Calculated properties

the reaction Mo(CH3NCH2)(N(CH3)2)* → Mo(N(CH3)2)* + CH3NCH2* on Mo/N-terminated β-Mo2N(001) was studied in RPBE//rev-vdW-DF2 (remark: the saddle has no imaginary mode on a rigid slab), where its reaction barrier measured from the adsorbed reactant equals 1.40 eV.
Within LAK on r2SCAN geometries, an O atom (bonded to 3 Ga; 3.27 Å from the defect) at an O vacancy (charge 0; the missing O was bonded to 3 Ga; nearest metals Ga at 1.6 Å, Ga at 1.7 Å, Ga at 2.4 Å, Ga at 2.8 Å and Ga at 3.2 Å) in amorphous In-Ga-Zn-O (In:Ga:Zn = 1:4:1) (remark: such values missed their lab check; a learned potential made the glass) is found to have a ¹⁷O quadrupolar coupling constant C_Q of 5.61 MHz.